First-principles data

crystal & space group & theory & result \\
\hline
PaV3O6 & R3 & DFT-r2SCAN & formation energy -2.91 eV atom⁻¹ \\
rhombohedral HfTiCN & R3m & DFT-r2SCAN & K$_0$ 264 GPa \\
orthorhombic Fe$_2$Al$_2$Sb$_2$O$_9$ & Pbam & r2SCAN+U & net spin moment 0.00 Bohr magnetons per atom \\
monoclinic Cu$_2$HgSiSe$_3$S & Cm & r2SCAN+rVV10 & mass per unit volume 6.08 g/cm³; formation energy with respect to competing phases 11 meV per atom; cohesive energy (E$_{coh}$) 3.49 eV atom⁻¹ \\